Calculated properties

We ran r2SCAN+D3(BJ)+SOC on a Se-on-N substitution in tetragonal MoTaN in P4/nmm, No. 129 (substituted fraction x = 1/8) and found that its substitution energy is 5.47 eV.

We ran GGA-PBEsol on a Pd-on-Pt substitution in tetragonal Ni₂PtZr₂ in P4/mbm, No. 127 (substituted fraction x = 1/6) and found that its substitution energy is 0.67 eV.

When a P-on-Te substitution in stannite SnCdCu₂Te₄ (substituted fraction x = 1/16) is calculated with r2SCAN+D3(BJ)-ATM, the substitution energy is 0.63 eV.

We ran AM05 on Y substituting for Ca in Ca2LaAgF8 in I4/mmm (1 in 4) (remark: doubtful: it includes the strain energy of another functional's geometry) and found that its substitution energy is 0.98 eV.

When Zr substituting for Bi (site 4 of 5) in Bi5SbTe9 in P3m1 (1 in 15) is calculated with PET-OMat-S+D3(BJ) (machine-learned potential), the substitution energy is -1.13 eV.

We ran r2SCAN+D3(BJ) on a Zn-on-Cu substitution in CuAu-ordered copper aluminum diselenide (substituted fraction x = 1/8) (remark: doubtful) and found that its substitution energy is 1.44 eV.

We ran r2SCAN+D3(BJ)-ATM on a Bi-on-Te substitution in tetragonal SnGa₄Sb₂Te in I-42m, No. 121 (substituted fraction x = 1/4) and found that its substitution energy is 0.96 eV.

When a Ni-on-Si substitution in CrB-type zirconium monosilicide (substituted fraction x = 1/12) is calculated with GGA-PBEsol, the substitution energy is 0.87 eV.

We ran GGA-PBEsol on Pb substituting for Au (site 2 of 2) in Tl2Au4S3 in Pmmn (1 in 16) and found that its substitution energy is 0.71 eV.

When a Ti-on-Ca substitution in orthorhombic Ca₂Al₂O₅ (dicalcium aluminate) in Ima2, No. 46 (substituted fraction x = 1/8) is calculated with HSE, the substitution energy is 1.97 eV.

When a Zn-on-Ti substitution in 211 MAX phase AlTi₂C (substituted fraction x = 1/16) is calculated with vdW-DF-cx (remark: doubtful: it includes the strain energy of another functional's geometry), the substitution energy is 3.20 eV.

When an In-on-Zr substitution in monoclinic NbZrNO₃ in P2₁, No. 4 (substituted fraction x = 1/4) is calculated with GGA-PBEsol, the substitution energy is 7.13 eV.

We ran GGA-PBEsol on a Hf-on-Ta substitution in monoclinic NbTaK₂O₆ in Cm, No. 8 (substituted fraction x = 1/4) and found that its substitution energy is 0.81 eV.

When a Si-on-Sn substitution in hexagonal Sn₃La₅O in P6₃/mcm, No. 193 (substituted fraction x = 1/12) is calculated with HSE, the substitution energy is 0.52 eV.

When Zn substituting for Pb in rock-salt PbSe in Fm-3m (1 in 16) is calculated with SOGGA (remark: doubtful: it includes the strain energy of another functional's geometry), the substitution energy is 0.67 eV.

When Te substituting for Se in Ge2S3Se in Cm (1 in 6) is calculated with HSE06+D3(BJ) (remark: doubtful: it includes the strain energy of another functional's geometry), the substitution energy is 0.60 eV.